Ba5Rh14B10 (Fmmm), (115) surface
functional: r2SCAN
surface energy γ: 1.2 J/m2

TiMoN2 (Pmmn), (012) surface
functional: r2SCAN
surface energy γ: 2.2 J/m2

PtBiSb (P213), (211) surface
functional: r2SCAN
surface energy γ: 0.9 J/m2

trigonal Ca₇Mg₄PdO₁₂(101̄1) surface (#156)
functional: r2SCAN
surface energy γ: 0.7 J/m2

trigonal Tl₃V₅O₁₄(0001) surface (#157)
functional: r2SCAN
remark: may be polar
surface energy γ: 0.6 J/m2

triclinic Y₈Sc₇GaO₂₄(023̄) surface (#2)
functional: r2SCAN
surface energy γ: 1.3 J/m2

tetragonal Fe₈Al(310) surface (#139)
functional: r2SCAN
surface energy γ: 2.4 J/m2

Mn5FeCo6 (Cmmm), (110) surface
functional: r2SCAN
surface energy γ: 2.5 J/m2

triclinic Ag₈Hg₃Sn₄WSe₁₆(001) surface (#1)
functional: r2SCAN+rVV10
surface energy γ: 0.3 J/m2

Fe3Ni13 (P-6m2), (10-10) surface
functional: r2SCAN
surface energy γ: 2.3 J/m2

orthorhombic Y₂IrGe(111) surface (#38)
functional: r2SCAN
surface energy γ: 1.2 J/m2

cubic Mg₃Rh₂Al(111) surface (#227)
functional: r2SCAN
surface energy γ: 1.2 J/m2

trigonal HgGeTe(011̄1) surface (#156)
functional: r2SCAN+rVV10
surface energy γ: 0.4 J/m2

tetragonal Be₂PbSnP₄(213) surface (#82)
functional: r2SCAN
surface energy γ: 0.8 J/m2

tetragonal ordered ZnTe₀.₂Se₀.₈(120) surface (#82)
functional: LDA
surface energy γ: 0.5 J/m2

monoclinic Ti₅In₂(001) surface (#11)
functional: r2SCAN
surface energy γ: 1.4 J/m2